With RPBE, we obtain for S interfacial diffusion along the coincidence boundary between Cu(111) and 3C-SiC(111) terminated by Si (13:9 supercell match, relative rotation 13.9°, with the strain (-1.4% and -1.4%) applied to SiC) (remark: the same calculation in r2SCAN missed its lab check; an idealized interface) an energy of the substitutional S above the most stable state of S there of 0.00 eV, an energy of the pair of substitutional S and a vacancy on Cu sites above the most stable state of S there of 0.71 eV and an energy of the S interstitial or interstitialcy above the most stable state of S there of 1.41 eV.